Computed values

CO⁺ + Ru(CO)$_3$(NH$_3$) + 2e⁻ fragmentation channel of gas-phase Ru(CO)$_4$(NH$_3$) under electron impact by PBE0-D3(BJ)//ωB97X-D3(BJ) (remark: not checked against measurements) → thermochemical threshold energy at 0 K 15.25 eV
bare ruthenium(0001), reaction [C6H17N2Si]* + MoO2Cl2 → Cl* + [C6H17N2Si]MoO2Cl* at a full inhibitor layer of bis(dimethylamino)dimethylsilane (bound by SiMe2(NMe2)2 → SiC6H17N2* + ½ H2; 1.9 per nm²), 10 Pa gas pressure, 1.57 nm² cell by transition-state theory on r2SCAN+rVV10 (remark: not checked against measurements; from a constrained structure, not a true saddle; the adsorbed precursor is ionized, so this holds only at about one per cell; the product can fall back, so it assumes a further step that takes 1 s; with estimated vibrations) → log10 of the net rate per site in s⁻¹, ignoring competing reactions (250 °C) -3.7, log10 of the net rate per site in s⁻¹, ignoring competing reactions (400 °C) -5.9, log10 of the net rate per site in s⁻¹, ignoring competing reactions (550 °C) -7.3
hydrogen interstitial in melt-quenched amorphous InGaZnO$_4$ (270 K/ps), realization no. 2 of the 168-atom cell, electron chemical potential at the CBM, atomic reference ½H$_2$ by DFT (r2SCAN) (remark: a learned potential made the glass; the activation energy is too high, to judge by measurements) → lowest formation energy plus long-range migration barrier (charge +1) 0.16 eV
electron-attachment-induced fragmentation of vapor-phase MoOBr$_2$ into MoOBr⁻ and neutral Br by ωB97M-V//ωB97X-D3(BJ) (remark: not checked against measurements; a ground state's spin is unsure) → thermochemical threshold energy at 0 K 2.16 eV
CH$_3$C(C)CH$_2$(a) → CH$_3$C(C)CH(a) + H(a) on the Al-terminated (100) face of RuAl by r2SCAN+rVV10//rev-vdW-DF2 (remark: not checked against measurements) → reaction energy (each species adsorbed separately) 0.61 eV
wurtzite-type GaN with scandium substituted on 8.33% of the cation sites, fully relaxed, single Ga$_{44}$Sc$_4$N$_{48}$ SQS, single domain by DFT (LDA) (remark: not checked against measurements) → piezoelectric constant e33 1.02 C/m², piezoelectric constant e31 -0.49 C/m², piezoelectric constant e15 -0.31 C/m², piezoelectric constant e31,f of a clamped film -0.81 C/m²
amorphous SiO2 with 4.1 OH per nm², reaction O-H* + Ru(tmm)(CO)3 → O-Ru(CO)3(tmm·H)* (Ru(tmm)(CO)3 = tricarbonyl(trimethylenemethane)ruthenium) at a full inhibitor layer of acetic acid (bound by AcOH + OH* → C2H3O2* + H2O; 3.4 per nm²), 1.45 nm² cell by r2SCAN+rVV10 (remark: an unconfirmed saddle; one patch of a glass that a learned potential made; the slab has a lower form) → reacting H-C distance at the transition state 1.36 Å, reacting Ru-O distance at the transition state 3.63 Å, reacting O-H distance at the transition state 1.43 Å, reacting Ru-C distance at the transition state 2.37 Å
La4C5Cl2 in C2/m, r2SCAN structure, axes b < c < a by LAK + Boltzmann transport with a constant mean free path (remark: the same calculation in r2SCAN missed its lab check) → apparent carrier density from the size of the mean Hall coefficient at 295 K 1.46 ×10²² cm⁻³, Hall mobility at 295 K per nm of mean free path 1.50 cm²/(V s)
amorphous indium-gallium oxide (2:1 In:Ga), O atom (bonded to 2 In and 1 Ga; 3.26 Å from the defect) at an O vacancy (charge 0; the missing O was bonded to 2 In and 1 Ga; nearest metals In at 1.5 Å, In at 1.8 Å, Ga at 1.9 Å, Ga at 3.5 Å and In at 3.6 Å) by HSE06 on r2SCAN geometries (remark: such values missed their lab check; a learned potential made the glass) → quadrupole coupling C_Q of ¹⁷O 4.69 MHz
gas-phase dissociative electron attachment e⁻ + SiCl(NHMe) → Si(NHMe)⁻ + Cl by r2SCAN-D4//ωB97X-D3(BJ) (remark: not checked against measurements; a ground state's spin is unsure) → thermochemical threshold energy at 0 K 4.27 eV
the gas-phase dissociation CHFI2⁺ (rearranged) → CHFI⁺ + I by ωB97M-V//ωB97X-D3(BJ) (remark: not checked against measurements) → dissociation energy at 0 K 0.80 eV
clean (110) surface of molybdenum, C atom (in C12H11Mo; bonded to H and 2 C, and to 2 Mo of the surface) of reacted Mo(C6H6)2 (split into C12H11Mo (on Mo) and H (on Mo)), θ = 0.89 nm⁻² by r2SCAN ΔSCF on r2SCAN+rVV10 geometries (remark: not checked against measurements; other products may be lower) → core-level C 1s binding-energy shift (relative to C bonded to H, 2 C and Mo in gaseous Mo(C6H6)2, after adding the adsorbate-free surface's work function) -0.88 eV, initial-state part of the C 1s shift (relative to C bonded to H, 2 C and Mo in gaseous Mo(C6H6)2, after adding the adsorbate-free surface's work function) 1.57 eV, final-state (screening) part of the C 1s shift (relative to C bonded to H, 2 C and Mo in gaseous Mo(C6H6)2, after adding the adsorbate-free surface's work function) -2.45 eV
Rh6 cluster adsorbed on clean TiC(100), before reaction with the surface by DFT (PBEsol) (remark: the same calculation in r2SCAN+rVV10 missed its lab check; a larger cell may hold a lower, longer shape) → energy of the heaped or upright form less the flat-lying form 1.13 eV
interstitial N$_2$ molecule in amorphous In-Ga-Zn oxide (In:Ga:Zn = 10:1:1), at a site beside a void where it rests at charge 0 as an N2 molecule, with N bonded to In at 2.61 Å, In at 2.63 Å, and N bonded to Zn at 2.23 Å, Fermi level at the conduction band minimum, against N2 gas by DFT (r2SCAN) (remark: a learned potential made the glass; not checked against measurements; without dispersion; one site in one model) → formation energy (charge 0) 1.12 eV
the gas-phase reaction Sn(OtBu)4 → Sn(OH)(OtBu)3 + Me2C=CH2 by transition-state theory on ωB97M-V//PBE0-D3(BJ) (remark: not checked against measurements) → log10 of the high-pressure rate constant in s⁻¹ (200 °C) -11.8, log10 of the high-pressure rate constant in s⁻¹ (300 °C) -7.2, log10 of the high-pressure rate constant in s⁻¹ (400 °C) -3.9
gas-phase reaction AlEt3 + H2O → AlEt2(OH) + C2H6 by transition-state theory on r2SCAN-D4//PBE0-D3(BJ) (remark: not checked against measurements; the reactants first form a complex; the barrier from the reactants' complex may be much higher) → log10 of the rate per molecule in s⁻¹ under 100 Pa of the co-reactant (200 °C) 5.7, log10 of the rate per molecule in s⁻¹ under 100 Pa of the co-reactant (300 °C) 5.1, log10 of the rate per molecule in s⁻¹ under 100 Pa of the co-reactant (400 °C) 4.8
In-Ga-Zn oxide (amorphous, 1:2:1 metal atomic ratio), O atom (bonded to 1 In, 2 Ga and 1 Zn; to 1 In and 2 Ga without the defect; 3.94 Å from the defect) at an O vacancy (charge +2; the missing O was bonded to 3 In; nearest metals In at 2.3 Å, In at 2.5 Å, In at 2.7 Å, Ga at 3.3 Å and Ga at 3.9 Å) by DFT (r2SCAN) (remark: such values missed their lab check; a learned potential made the glass) → quadrupole coupling C_Q of ¹⁷O -4.33 MHz, field-gradient asymmetry η 0.47
the gas-phase reaction SnH3(NEtMe) → SnH2(NEtMe) + H by PBE0-D3(BJ) → bond dissociation enthalpy at 298 K 280.8 kJ/mol, reaction entropy at 298 K and 1 bar 114 J/(mol K)
a-InGaZnO (In:Ga:Zn = 1:4:1) with one O atom replaced by N, original O-site coordination: Ga, Zn and In at 1.91, 1.92 and 2.44 Å, respectively by DD-PBE0 (remark: a learned potential made the glass; not checked against measurements, and a related check on crystals missed; one site in one model) → transition level below conduction band (+1/-1) 1.54 eV, transition level above valence band (+1/-1) 2.73 eV
orthorhombic TaRuSi in Ima2, DFT-r2SCAN optimised structure, c$_0$ < a$_0$ < b$_0$ by hybrid DFT (HSE06) → ballistic conductance per area (across the (111) plane) 0.287 ×10¹⁵ S/m²
CH$_2$CHCHCHO* dissociation to CH$_2$CHCHCO* + H* at the (111) surface of rhodium by RPBE//rev-vdW-DF2 → activation barrier from the adsorbed reactant 0.37 eV
freestanding (111)-oriented HfO$_2$ thin film 8 cation layers thick, cut from the ferroelectric orthorhombic Pca2_1 phase, polarization along c, per 45 Å² cell: 4 H$_2$O on each side, 1 H⁺ removed from the positive side and added to the negative side by r2SCAN+rVV10 (remark: not checked against measurements) → mean bond length of O bound to 3 cations (at the polarization's negative face) 2.11 Å, mean Bader charge of O bound to 3 cations (at the polarization's negative face) -1.32 e, mean bond length of O bound to 4 cations (at the polarization's negative face) 2.16 Å, mean Bader charge of O bound to 4 cations (at the polarization's negative face) -1.33 e, mean bond length of OH bound to 1 cation (at the polarization's negative face) 2.16 Å, mean Bader charge of OH bound to 1 cation (at the polarization's negative face) -0.69 e
In-Ga-Zn oxide (amorphous, 2:1:2 metal atomic ratio), In atom (bonded to 6 O; 2.35 Å from the defect) at an O vacancy (charge +2; the missing O was bonded to 2 In and 1 Zn; nearest metals In at 2.3 Å, In at 2.4 Å, Zn at 2.8 Å, In at 2.8 Å and In at 3.1 Å) by LAK on r2SCAN geometries (remark: such values missed their lab check, which had only other elements; a learned potential made the glass; the sign means little, as η is near 1) → quadrupole coupling C_Q of ¹¹⁵In -210 MHz
In-Ga-Zn oxide (amorphous, 5:1:6 metal atomic ratio), O atom (bonded to 3 In at 2.05 to 2.14 Å), non-defective cell, melt-quench realization 2 by HSE06 on r2SCAN geometries (remark: such values missed their lab check; a learned potential made the glass) → quadrupole coupling C_Q of ¹⁷O 3.62 MHz